SOGGA predicts that a Sb substitutional on Ge in orthorhombic GeY (Pnma) (1/16 substitution) (remark: doubtful: it includes the strain energy of another functional's geometry) has a ΔE$_{sub}$ of 0.3 eV. HSE12s gives a Zr substitutional on Hf (3-fold site) in orthorhombic Co$_2$Hf$_5$Sb (Fmmm) (1/20 substitution) a DOS within ~0.4 eV of E$_F$ of 0.738 states/eV per atom. BEEF-vdW gives Sb substituting for Bi in Au4In7Bi (P-43m) (1 in 4) a ΔE$_{sub}$ of 0.0 eV. MACE-MPA-0 (machine-learned potential) predicts that rhombohedral Ta$_2$W$_5$ (R$\bar{3}$m) has a cell volume per atom of 17 Å3/atom. DFT (LDA) predicts that the (110) face of tetragonal CrRhTi$_2$ (P4/mmm) (film 8.5 angstroms in thickness) (remark: doubtful) has a surface formation energy of 2.8 J/m2. DFT-r2SCAN predicts that a neutral Mg vacancy in Ca4MgSn3 (C2/c) (32-atom cell, from the pure elements) (remark: doubtful: it includes the strain energy of another functional's geometry) has a defect formation enthalpy ΔH$_f$ of 1.9 eV. r2SCAN+SOC predicts that InSn3Te4 (P4/mmm) has a DOS within ~0.4 eV of E$_F$ of 0.249 states/eV per atom. DFT-r2SCAN gives a P substitutional on O (next to 2 Hf, 1 Mg and 1 Zn) in orthorhombic HfMgO$_4$Zn (Imma) (1/16 substitution) a net magnetic moment of the simulation cell (spin only) of 1 μB and a highest spin moment of any atom of 0.398 μB. r2SCAN+rVV10 predicts that Br substituting for Se (site 2 of 2) in Mo4SSe2Te5 (Cm) (1 in 4) has a lattice parameter along the a axis of 28.27 Å, a b-axis lattice constant of 3.441 Å, a c of 5.955 Å, an average distance from the dopant site to its 3 nearest neighbors of 2.648 Å and a ΔV$_{atom}$/V$_{atom}$ of 0.501 %. DFT-PBEsol predicts that the (101) face of tetragonal Ga$_4$Mn$_2$Y (I4/mmm) (film 12.1 angstroms in thickness) has a DOS within ~0.2 eV of E$_F$ of 0.671 states/eV per atom, a spin polarisation near the Fermi level of -21.98 % and a highest spin moment of any atom of 3.159 μB. SevenNet-l3i5 (machine-learned potential) predicts that orthorhombic ordered WGe$_{0.5}$Si$_{1.5}$ (Immm) has a cell volume per atom of 14 Å3/atom. DFT-PBEsol predicts that Rh3CoRu4 (P2/m) has a cell volume per atom of 13 Å3/atom. DFT-HSE06 gives monoclinic Pb$_6$S$_2$SeTe$_3$ (Cm) (remark: doubtful: it includes the strain energy of another functional's geometry) a mixing enthalpy with respect to P$\bar{3}$m1 Pb$_3$STe$_2$ and P$\bar{3}$m1 Pb$_3$SSe$_2$ of 5.930 meV/atom. DFT-PBEsol gives neutral interstitial Bi in cubic Bi$_3$Y$_4$ (I$\bar{4}$3d) (Y-rich case, periodic cell with 28 atoms) a defect formation enthalpy ΔH$_f$ of 5.2 eV. DFT-r2SCAN predicts that a neutral H interstitial in YRhGe (Pnma) (24-atom cell, from the pure elements) has a defect formation enthalpy ΔH$_f$ of -0.1 eV. HSEsol gives a Zr substitutional on Ti in tetragonal Ga$_2$Nb$_2$Ti (P4/mbm) (1/6 substitution) a DOS within ~0.4 eV of E$_F$ of 0.539 states/eV per atom. DFT-PBEsol predicts that Hf substituting for Li in ferroelectric LiNbO3 (R3c) (1 in 8) (remark: doubtful: the cell isn't fully relaxed) has a net magnetic moment of the simulation cell (spin only) of 0.249 μB and a highest spin moment of any atom of 0.021 μB. MGGAC gives neutral Pd on the Ni site (6-fold site) in tetragonal Ni$_5$PdSe$_8$ (I$\bar{4}$m2) (28-site supercell) a DOS within ~0.4 eV of E$_F$ of 0.561 states/eV per atom. DFT-PBEsol predicts that a Ni substitutional on Rh in tetragonal Ba$_2$Ge$_2$RhRu (P$\bar{4}$m2) (1/4 substitution) has a DOS within ~0.4 eV of E$_F$ of 0.622 states/eV per atom. DFT-HSE06 predicts that the (110) face of cubic Br$_6$CrCs$_2$K (Fm$\bar{3}$m) (film 15.7 angstroms in thickness) has an average nearest-neighbor distance of 2.829 Å, a separation of the film's two opposite outermost atomic planes of 15.21 Å and a shortest nearest-neighbor distance of 2.465 Å. r2SCAN+rVV10 predicts that Rh substituting for Ni in NiSi2 (Fm-3m) (1 in 8) has a DOS within ~0.4 eV of E$_F$ of 0.245 states/eV per atom. DFT-r2SCAN gives the (110) face of triclinic Cl$_2$IRbSn (P$\bar{1}$) (film 13.8 angstroms in thickness) a surface formation energy of 0.1 J/m2. DFT-r2SCAN predicts that Mg3La2YAg3 (Amm2) has an average distance from Y to its 11 nearest neighbors of 3.323 Å. DFT-PBEsol predicts that the (10$\bar{1}$0) face of hexagonal BiKPb (P6$_3$mc) (film 4.0 angstroms in thickness) has an electron affinity χ of 3.8 eV.